Computed values

1. Tl6SBr4 (space group P4/mnc), Cd substituting for Tl (site 1 of 2), 1 in 24: MS1 net magnetic moment of the simulation cell (spin only) 0.996 Bohr magnetons, highest spin magnetic moment among all atomic sites 0.243 Bohr magnetons
2. MgMnBi₂S₄Br₂ (space group #12), P_S (4-fold site), on 1 of 12 sublattice sites: DFT (PBEsol) (remark: not the ground state) net magnetic moment of the simulation cell (spin only) 14 Bohr magnetons, highest spin magnetic moment among all atomic sites 4.183 Bohr magnetons
3. calcium titanate-type MgAl₂O₄, Ti_Al, on 1 of 12 sublattice sites: DFT (r2SCAN) net magnetic moment of the simulation cell (spin only) 1 Bohr magnetons, highest spin magnetic moment among all atomic sites 0.702 Bohr magnetons
4. Y₂CI₂, Hf_Y in a sheet, on 1 of 14 sublattice sites: r2SCAN+D3(BJ) (remark: doubtful) net magnetic moment of the simulation cell (spin only) 0.333 Bohr magnetons, highest spin magnetic moment among all atomic sites 0.012 Bohr magnetons
5. HfS3 (space group P21/m), Mg substituting for Hf, 12.5% Mg: rVV10 (remark: doubtful: the cells may be in different spin or electronic states, so their differences needn't come from the stated change) net magnetic moment of the simulation cell (spin only) 2 Bohr magnetons, highest spin magnetic moment among all atomic sites 0.254 Bohr magnetons
6. Ba₄Sr₂O₅N (space group #5), dopants on nearby sites: TASK net magnetic moment of the simulation cell (spin only) 2 Bohr magnetons, highest spin magnetic moment among all atomic sites 0.716 Bohr magnetons
7. CsLaIn₂Br₆ (space group #146), neutral V_In (site 1 of 2), 30-site supercell: DFT (r2SCAN) (remark: doubtful) net magnetic moment of the simulation cell (spin only) 1 Bohr magnetons
8. Be2La2O5 (space group C2/c), P substituting for O (site 3 of 4), 1 in 20: BEEF-vdW net magnetic moment of the simulation cell (spin only) 1 Bohr magnetons, highest spin magnetic moment among all atomic sites 0.282 Bohr magnetons